Within HSE06+D3(BJ), Pt$_3$TeS$_3$Se$_2$ (P3m1, no. 156) (-3% biaxial strain in the (0001) plane, other dimensions held) is found to have an average DOS within approximately ±0.2 eV of the Fermi level of 0.067 states/eV per atom.

Within TM, Ca$_2$MgPt$_4$Ge$_3$ (P$\bar{4}$m2, no. 115) (-2% biaxial strain in the (110) plane) is found to have an average DOS within approximately ±0.2 eV of the Fermi level of 0.500 states/eV per atom.

Within LDA (VWN), PtInSi (P4/nmm, no. 129) is found to have an average DOS within approximately ±0.2 eV of the Fermi level of 0.337 states/eV per atom.

Within r2SCAN, Sc$_2$RuFeO$_6$ (P4/mmm, no. 123) is found to have an average DOS within approximately ±0.2 eV of the Fermi level of 0.354 states/eV per atom, a spin polarization near the Fermi level of -55.19 % and a largest local spin magnetic moment μ$_{spin}$ of 3.862 μB.